- MnZnSiO₅ in No. 2, neutral O monovacancy (site 5 of 5), pure-element reservoirs, 32-atom supercell: r²SCAN+rVV10 (remark: not the ground state) formation energy 3.1 eV